bare Mo(110), surface Mo atom (bonded to 10 Mo, and to S of the adsorbate; 0.1 Å above the adsorbate-free surface's top heavy atom; one of 2 alike) beside intact adsorbed HexSH, coverage 0.89 per nm² by RPBE ΔSCF on r2SCAN+rVV10 geometries (remark: its lab check passed, but had no case like this; at best metastable, as a reacted form is lower) -> molybdenum 3d5/2 electron binding energy below the Fermi level after calibration against a single experimental peak 227.70 eV, ΔBE(Mo 3d5/2) vs. the substrate peak -0.19 eV